At the DFT-LDA level, HgAg2SiTe4 (I-42m, tetragonal) shows a volume of 29.8 Å³ per atom.
According to r²SCAN, Al8Ni4NbTaTi2 (Fmm2, orthorhombic) (remark: doubtful: it includes the strain energy of another functional's geometry) has an energy of formation of -0.32 eV per atom.
At the GGA-PBE level, W2Mo3C5 (P-6m2) shows a density of states within about 0.4 eV of the Fermi level of 0.201 states/eV per atom.
At the GGA-PBE level, rock-salt yttrium monoantimonide (Fm-3m, cubic) shows a density of states within about 0.2 eV of the Fermi level of 0.146 states/eV per atom.
According to GGA-PBE, substitutional Hg on the Ga site in VGaC2 (P6_3mc, hexagonal) (25% Hg) (remark: doubtful) has a net spin moment of the cell of 0.120 μB and a largest spin moment on one atom of 0.063 μB.
According to r²SCAN+D4, a sheet of Sb2Se2Te (R-3m) (1 layer) has an electron affinity of 4.49 eV.
According to GGA-PBEsol, CaBa2B2O6(100) (C2/m, monoclinic) (12.6 Å film) has a surface energy of 0.87 J/m².
According to PET-OMat-S (machine-learned potential), the (11-20) surface of NiCuSb2 (P-3m1) (6.1 Å film) has a surface energy of 0.85 J/m².
According to GGA-PBE, InSc3N4 (Cmmm, orthorhombic) has a volume of 11.9 Å³ per atom.
At the PBE+D3(BJ) level, Ag2NaSbS4(100) (I-42m, tetragonal) (15.2 Å film) (remark: doubtful: it includes the strain energy of another functional's geometry) shows a surface energy of 0.52 J/m².
At the GGA-PBEsol level, the (11-20) surface of CdZnO2 (P3m1) (5.2 Å film) shows an electron affinity of 4.79 eV.
At the GGA-PBEsol level, Pb2SeS (P4/mmm, tetragonal) shows a density of 8.048 g/cm³, a mean distance to the nearest neighbour of 3.004 Å, a mean distance from S to its 6 nearest neighbours of 3.004 Å and a mean distance from Se to its 6 nearest neighbours of 3.004 Å.
According to GGA-PBEsol, monoclinic barium bismuth oxide (C2/m, monoclinic) has a lattice constant a of 10.59 Å, a lattice constant b of 6.126 Å, a lattice constant c of 6.187 Å and a β of the conventional cell of 125.3 °. Experiment gives it a = 4.354 Å (perovskite, pseudo-cubic cell parameter of monoclinic crystal, powder x-ray diffraction, on the paper's own axes).
According to HSE06@PBE, ZnMgSSe(11-20) (P3m1, trigonal) (8.1 Å film) has an ionization potential of 6.88 eV.
At the GGA-PBEsol level, Si3C (P3m1, trigonal) shows a density of states within about 0.4 eV of the Fermi level of 0.231 states/eV per atom.
According to PBE+D3(BJ), a 2D sheet of VOCl (vanadium oxymonochloride) (Pmmn, orthorhombic) (1 layer) has a net moment of 0.67 μB per atom.
According to WC, Cu3Se2 (Cm) (remark: doubtful) has a density of states within about 0.4 eV of the Fermi level of 0.574 states/eV per atom.
At the PBE+D3(BJ) level, B1 sodium bromide shows a calculated band gap of 4.23 eV. In experiments on it, the band gap is 7.5 eV (NaCl structure, approximate value).
According to DFT-LDA, GeSSe (P3m1, trigonal) has an elastic constant C44 of 10.98 GPa and a Poisson's ratio (Hill average) of 0.302.
At the SevenNet-0 (machine-learned potential) level, Nb2P2SeS (C2, monoclinic) shows an energy of mixing from NbPSe and NbPS in the Immm structure of 13.89 meV/atom.
At the GGA-PBE level, a neutral Ca-site vacancy in Au5Ca (F-43m, cubic) (24-atom cell, Ca-rich) (remark: doubtful: it includes the strain energy of another functional's geometry) shows a defect formation energy of 3.65 eV.
At the GGA-PBEsol level, Pt5Pd3 (I4/mmm, tetragonal) shows a volume of 14.8 Å³ per atom.
According to rVV10, substitutional I on the Te site in Mo2S2SeTe (P3m1, trigonal) (25% I) has a lattice constant a of 3.341 Å, a lattice constant c of 13.09 Å, a mean distance from the doped site to its 3 nearest neighbours of 2.832 Å and a change in volume per atom of -0.057 %.
At the DFT-LDA level, CrMo3CN3 (P3m1, trigonal) shows a density of states within about 0.4 eV of the Fermi level of 0.483 states/eV per atom.
At the GGA-PBE level, a neutral O-site vacancy (next to 2 Ta) in Ba2FeTaO6 (barium iron tantalate) (P4/mmm, tetragonal) (30-atom cell, from the pure elements) (remark: not the ground state) shows a defect formation energy of 3.90 eV.
At the GGA-PBE level, Al2ScGa3N6(10-10) (P31m, trigonal) (14.5 Å film) (remark: doubtful: it includes the strain energy of another functional's geometry) shows a surface energy of 2.04 J/m².
At the GGA-PBEsol level, BaS3 (barium trisulfide) (P-42_1m, tetragonal) shows a density of 4.104 g/cm³, a mean distance to the nearest neighbour of 2.352 Å, a lattice constant a of 6.790 Å, a lattice constant c of 4.099 Å and a mean distance from S to its 2 nearest neighbours of 2.444 Å. Experimentally, it has a density of 3.94 g/cm³ and a = 6.871, c = 4.168 Å (single crystal, X-ray diffraction).
According to TPSS, VTiSiGe (Cm, monoclinic) (remark: doubtful: it includes the strain energy of another functional's geometry) has an energy of mixing from TiVGe2 and TiVSi2 in the Pmm2 structure of 12.82 meV/atom.
At the PET-OMat-S (machine-learned potential) level, a neutral Pt-site vacancy in Ni2Pt (Immm, orthorhombic) (27-atom cell, Pt-rich) shows a defect formation energy of 1.84 eV.
According to AM05, InKTe2 (I4/mcm, tetragonal) has an energy of formation of -0.74 eV per atom.
At the GGA-PBEsol level, Sc2YLaO6 (Cm, monoclinic) shows a volume of 13.0 Å³ per atom.
At the WC level, substitutional Pb on the Al site (site 1 of 3) in AlGaAs2 (P1, triclinic) (1 in 6) (remark: doubtful: it includes the strain energy of another functional's geometry) shows a substitution energy of 2.01 eV.